Q: What does r2SCAN+D3(BJ) give for LaH₂Br [R-3m] (under +2.25% shear between [11-20] and [0001])?
A: The hole effective mass m_h* harmonically averaged over directions is 0.564 m_e, the ΔE vs. the undeformed cell is 0.265 meV per atom and the shear stress is 0.210 GPa.

Q: What does v2-sregTM give for WMo2Co2 [I4mm]?
A: The D(E) averaged from about 0.2 eV below to about 0.2 eV above E_F is 0.547 states/eV per atom, the near-E_F spin polarization is -46.37 % and the maximum site-projected spin moment is 1.098 μB.

Q: What does DFT (r2SCAN) give for Nb₂CoNiSi₂ [R-3m]?
A: The D(E) averaged from about 0.2 eV below to about 0.2 eV above E_F is 0.749 states/eV per atom.

Task: estimate the DFT (PBEsol) result for LaNiSnGe₂ [I4mm].
Answer: D(E) averaged from about 0.2 eV below to about 0.2 eV above E_F 0.274 states/eV per atom